Crystal  Symmetry  Case  Theory  Remark  Result
monoclinic HfO$_2$  P2$_1$/c, No. 14  C$_\text{i}$ center, net spin 0 μB at charge +4 and 1 μB at charge +3, in a metastable form at charge +4  HISS  one charge is never the lowest (negative U); other motions may carry the capture; such barriers missed their lab check, and real ones can be far lower  Marcus electron-capture barrier, q = +4 0.18 eV
α-quartz SiO$_2$  P3$_2$21, No. 154  nearest-neighbor H$_\text{i}$–Mg$_\text{Si}$ pair, net spin 1 μB at charge 0 and 0 μB at charge -1  hybrid DFT (HSE06)  other motions may carry the capture; the carrier moves to other atoms on the way, and a lower barrier may exist; one vibration describes it poorly; such barriers missed their lab check, and real ones can be far lower  nonradiative hole capture barrier in the Marcus approximation, charge state -1 before capture 0.08 eV